Calculated properties

Compound, Case, Method, Result
gaseous PMe2(NiPr2), -, PBE0-D3(BJ), "d_P-C (central atom-ligand bond) 1.840 Å; d_P-N (central atom-ligand bond) 1.692 Å; q(P) of the central atom, IAO 0.70 e; net atomic charge of the central phosphorus atom by Bader partitioning 1.79 e"
gaseous P(CF3)3, -, PBE0-D3(BJ), "d_P-C (central atom-ligand bond) 1.899 Å; q(P) of the central atom, IAO 0.42 e; net atomic charge of the central phosphorus atom by Bader partitioning 1.47 e"
gaseous P(CF3)⁻, "doublet, anion of: (trifluoromethyl)phosphorus", ωB97X-D3(BJ), internuclear separation R(P–C) 1.849 Å
gaseous PPh3, -, PBE0-D3(BJ), "d_P-C (central atom-ligand bond) 1.829 Å; q(P) of the central atom, IAO 0.55 e; net atomic charge of the central phosphorus atom by Bader partitioning 1.63 e"
gaseous PMe2, -, PBE0-D3(BJ), "d_P-C (central atom-ligand bond) 1.839 Å; q(P) of the central atom, IAO 0.34 e; net atomic charge of the central phosphorus atom by Bader partitioning 1.01 e"
gaseous PMeCl2, -, PBE0-D3(BJ), "d_P-C (central atom-ligand bond) 1.824 Å; d_P-Cl (central atom-ligand bond) 2.061 Å; q(P) of the central atom, IAO 0.69 e; net atomic charge of the central phosphorus atom by Bader partitioning 1.61 e"
gaseous P(nPr)3, -, PBE0-D3(BJ), "d_P-C (central atom-ligand bond) 1.848 Å; q(P) of the central atom, IAO 0.52 e; net atomic charge of the central phosphorus atom by Bader partitioning 1.49 e"
gaseous P(iPr)Cl2⁺, "doublet, cation of: dichloro(isopropyl)phosphine", ωB97X-D3(BJ), center-to-ligand P-C separation 1.821 Å; center-to-ligand P-Cl separation 1.954 Å; bond angle ∠(C–P–Cl) 112 deg; θ(Cl–P–Cl) 110 deg